a freestanding HfO2 membrane with (010) faces and 6 cation layers, derived from the monoclinic P21/c polymorph (with 1 × (O added as a peroxide) on each face per 26 Å² cell) was studied in HSE06 on r²SCAN+rVV10 geometries (remark: not checked against measurements), where its surface energy σ (mean of both faces, relative to the crystal and free O2 at 0 K) equals 1.5 J/m^2, its total energy referenced to the bulk monoclinic (P21/c) crystal and isolated O2 molecules at T = 0 K equals 414.6 meV per cation, its peroxide formation energy per added O, referenced to the clean slab and O2 (negative = exothermic) equals 0.134 eV, its absolute vacuum-level difference between the two surfaces equals 0.00 eV and its shift in bulk-based ionization potential from the bare-slab value (averaged over both surfaces) equals -0.08 eV.

Within r²SCAN, a free-standing 0.63 nm diameter [110] nanowire of Nb (Im-3m, #229) (8 atoms per repeat) (remark: this method missed its lab check on elements' work functions) is found to have a work function of 3.60 eV.

The reaction MoF6 → MoF5* + F* on bare Cu(111) (0.88 nm² cell) was studied in rev-vdW-DF2//r²SCAN+rVV10 (remark: not checked against measurements), where its ΔEr for forming the adsorbed products from the non-interacting reactants equals 0.27 eV.

Vacancy-mediated migration of Mg in Al3Sc (Pm-3m, #221) (on Al's site, paired with a vacancy of Al) was studied in r²SCAN, where its Q_Bader(Mg), lowest-energy state equals 1.47 e, its Mg magnetic moment in the lowest-energy configuration equals 0.0 μB, its defect-induced volume change upon relaxation, lowest-energy state equals 5.3 Å3, its shortest Mg-Al distance in the lowest-energy state equals 2.89 Å and its shortest Mg-Sc distance in the lowest-energy state equals 2.92 Å.

a two-atom system of uncharged Li and As in free space (lowest electronic state found, head-on collision, by centre-of-mass energy) was studied in scalar-relativistic PBE0 (remark: not checked against measurements), where its r_min(E = 1000 eV) equals 0.275 Å and its r_min(E = 3000 eV) equals 0.1635 Å.

Within optB88-vdW//r²SCAN+rVV10, an inhibitor layer of (dimethylamino)dimethyl(octyl)silane (bound by SiMe2(nOct)(NMe2) → SiC11H26N* + CH3*) on bare W(110) surface (1.48 nm² cell) (remark: r2SCAN+rVV10 missed its lab check on layers' densities and losses; this form may be reached only by further steps) is found to have a full-layer coverage, until sites run out or further molecules gain over 1.6 eV less than the first of 1.3 molecules per nm².

the hydrogen-passivated Si(110) surface with one H per outermost Si atom was studied in PBEsol ΔSCF on r²SCAN+rVV10 geometries, where its Si 2p3/2 core-level binding energy of an interior atom about 4 Å below the surface (relative to vacuum, calibrated against one experimental peak) equals 104.03 eV.

The band of the C-H stretch of CH3 bonded to N (mixed with the symmetric C-H stretch of CH3 bonded to N; the 3rd highest in wavenumber of 3 such; 2 modes per cell) at the reacting site after the step N-H* + HfCp(NMe2)3 → N-Hf(C5H5)(NMe2)2* + HNMe2 on β-Si3N4(0001) with 6.0 NH2/nm² and 6.0 NH/nm² (1.5 nm² cell) was studied in PBEsol (remark: not checked against measurements; the product may have lower forms; rough, from few k-points), where its absolute IR intensity A per cell (E ∥ surface, both directions summed) equals 190 km/mol.